First-principles data

SiAs₂Te₄ [No. 166] by r2SCAN+D4 => calculated band gap 0.00 eV
Mo₂W₆V₃ [No. 12], (601̄) surface by DFT-r2SCAN => surface energy 3.48 J/m²
AlCo₄LiO₈ [No. 216] by r2SCAN+U => volume 8.9 Å³ per atom
GeS [No. 63], gap: HSE06, wavelength: 589, thickness: 500 by r2SCAN+D4 with independent particles and HSE06's gap, where absorption reaches 1 per μm (remark: by direct transitions alone, 0.16 eV above the indirect gap) => photon energy at which absorption reaches 1 per μm 0.86 eV
DyCaTe₂ [No. 123] by DFT-r2SCAN => shear modulus 32 GPa, Young's modulus 80 GPa
InSBr [No. 61], (001) surface by DFT-r2SCAN => surface energy 0.03 J/m²
SrPbHf2O6 [Pmn21], temperature: 300 by Boltzmann equation in the hybrid HSE06 => mean lattice thermal conductivity at 300 K by the Boltzmann equation in HSE06 1.58 W/(m K), lattice thermal conductivity in its worst direction at 300 K by the Boltzmann equation in HSE06 1.42 W/(m K), ratio of the best direction's lattice thermal conductivity to the worst's at 300 K by the Boltzmann equation in HSE06 1.21, mean width of the phonons, as a share of their frequency, in HSE06 at 300 K 5.6 %, share of the lattice thermal conductivity that is tunnelling between modes at 300 K by the Boltzmann equation in HSE06 36.95 %
Ni4Se2ClO6F3 [Pc], temperature: 300 by Boltzmann equation in PET-OMat, on a structure that the potential relaxed and DFT didn't => mean lattice thermal conductivity at 300 K by the Boltzmann equation in a learned potential 2.20 W/(m K), lattice thermal conductivity in its best direction at 300 K by the Boltzmann equation in a learned potential 2.62 W/(m K), lattice thermal conductivity in its worst direction at 300 K by the Boltzmann equation in a learned potential 1.83 W/(m K), ratio of the best direction's lattice thermal conductivity to the worst's at 300 K by the Boltzmann equation in a learned potential 1.43, mean lattice thermal conductivity with one isotope of each element at 300 K by the Boltzmann equation in a learned potential 2.20 W/(m K), mean width of the phonons, as a share of their frequency, at 300 K by the Boltzmann equation in a learned potential 2.99 %